Q: What does GGA-PBE give for rhombohedral LuNiFeO$_4$ [R3m, no. 160] (-3% (0001) biaxial strain)?
A: The largest local magnetic moment (spin contribution) is 2.560 Bohr magnetons, the ΔE vs. the undeformed cell is 15.44 meV per atom and the avg. in-plane stress (+ = tension) is -7.649 GPa.

Task: estimate the LDA (VWN)+U result for a freestanding sheet of cobalt(II) chloride (uniaxial strain of +4% parallel to the shortest primitive vector, no Poisson relaxation).
Answer: largest local magnetic moment (spin contribution) 2.669 Bohr magnetons

Task: estimate the r²SCAN result for tetragonal Rb$_4$Cu$_3$VF$_{12}$ [I4/mmm, no. 139].
Answer: largest local magnetic moment (spin contribution) 1.860 Bohr magnetons

Q: What does HSE give for ScBiTi2O6 [R3]?
A: The largest local magnetic moment (spin contribution) is 0.735 Bohr magnetons.